Ca5OSe4 (space group I-4m2)
functional: r2SCAN
volume: 29.7 Å³/atom

MnNi7 (space group Fm-3m)
functional: TM
volume: 10.7 Å³/atom